{"compound": "Mn₅C₃", "space_group": "No. 140", "method": "DFT (r2SCAN)", "remark": "doubtful: a missing or small moment may come from starting with too little spin, or none", "E_form [eV per atom]": 0.36}